{"formula": "Fe4CoAl2", "sg": "R-3m", "xc": "r²SCAN", "density of states within about 0.2 eV of the Fermi level [states/eV per atom]": 0.635, "spin polarisation near the Fermi level [%]": -37.75, "largest spin moment on one atom [μB]": 2.549}
{"formula": "Eu2PtCuAl4", "sg": "Amm2", "xc": "SevenNet-l3i5 (machine-learned potential)", "volume [Å³ per atom]": 20.7}
{"formula": "Sr3Au2Sn3Pb", "sg": "P-1", "case": "0% unlike-species pairs, P1 ordering", "xc": "r²SCAN", "remark": "doubtful: the cell's symmetry or starting geometry may have kept it from a lower structure", "volume [Å³ per atom]": 29.3}
{"formula": "Rh3Ni3Cu2Al8", "sg": "P4/mmm", "xc": "HSE", "formation energy [eV per atom]": -0.81}
{"formula": "Fe9Co2Pd", "sg": "P4/mmm", "xc": "r²SCAN", "formation energy [eV per atom]": -0.09}
{"formula": "CrRu4", "sg": "I4/m", "xc": "SevenNet-l3i5 (machine-learned potential)", "remark": "without LO-TO splitting", "highest zone-center phonon frequency [cm⁻¹]": 212}
{"formula": "Rb3KIn4Bi4H4", "sg": "R3m", "xc": "PET-OMAD-S (machine-learned potential)", "bulk modulus [GPa]": 19}
{"formula": "ZrHf3Se8", "sg": "R-3m", "xc": "N12", "mean electron effective mass [electron masses]": 0.38}
{"formula": "Sr3V2O8", "sg": "R-3m", "case": "+1.5% uniaxial strain along [1-100]", "xc": "HSE", "calculated band gap [eV]": 5.22, "observed": "unstrained Sr3V2O8 (rhombohedral, R-3m): optical gap = 3.85 eV (fundamental absorption boundary, optical absorption)"}
{"formula": "MnFe8Ni3", "sg": "Pmmm", "xc": "GGA-PBEsol", "net magnetic moment [μB per atom]": 2.08}
{"formula": "Sr2AuSn", "sg": "Amm2", "xc": "HSE", "transverse speed of sound in a polycrystal [km/s]": 1.656, "elastic Debye temperature [K]": 170.8}
{"formula": "C2GeSi", "sg": "R3m", "xc": "BEEF-vdW", "density of states within about 0.2 eV of the Fermi level [states/eV per atom]": 0.212}
{"formula": "Ag2CoSiTe4", "sg": "I-4", "xc": "GGA-PBEsol", "remark": "not the ground state", "volume [Å³ per atom]": 27.7}
{"formula": "YLuAu2In4", "sg": "Amm2", "xc": "r²SCAN", "volume [Å³ per atom]": 22.6}
{"formula": "HfV2SSe5", "sg": "P3m1", "xc": "r2SCAN+D3(BJ)+SOC", "net magnetic moment [μB per atom]": 0.24}
{"formula": "YLuN2", "sg": "P-3m1", "case": "at 8 GPa", "xc": "MACE-MPA-0 (machine-learned potential)", "volume [Å³ per atom]": 13.5}
{"formula": "Cu2ZnCdGa2S6", "sg": "P1", "case": "-1.2% (001) biaxial strain", "xc": "GW (G₀W₀@PBE)", "calculated band gap [eV]": 1.08}
{"formula": "Ni3Ag2In", "sg": "C2", "xc": "WC", "density of states within about 0.2 eV of the Fermi level [states/eV per atom]": 0.861}
{"formula": "NaLaTi2O6", "sg": "P4/mmm", "case": "+2% biaxial strain in the (100) plane, other dimensions held", "xc": "r2SCAN+rVV10", "calculated smallest direct gap [eV]": 2.555}
{"formula": "Sr3As2", "sg": "R-3c", "xc": "GGA-PBEsol", "energy relative to the P-3m1 structure [meV/atom]": 26.79}
{"formula": "CuIr7", "sg": "Fm-3m", "case": "-3% (001) biaxial strain, out-of-plane dimension fixed", "xc": "r²SCAN", "mean distance to the nearest neighbour [Å]": 2.623, "shortest distance from Cu to its first shell of neighbours [Å]": 2.623, "longest distance from Cu to its first shell of neighbours [Å]": 2.664}
{"formula": "Mg4Pt2PdCu", "sg": "R-3m", "xc": "PET-OMat-S (machine-learned potential)", "elastic constant C44 [GPa]": 24.46, "Poisson's ratio (Hill average)": 0.389, "longitudinal speed of sound in a polycrystal [km/s]": 3.913, "transverse speed of sound in a polycrystal [km/s]": 1.669, "elastic Debye temperature [K]": 223.4}
{"formula": "AgCuF6", "sg": "R-3", "xc": "vdW-DF3-opt2", "formation energy [eV per atom]": -1.24}
{"formula": "HfTi2VO8", "sg": "C222", "case": "+0.8% (100) biaxial strain", "xc": "PET-OMat-S (machine-learned potential)", "volume [Å³ per atom]": 12.4}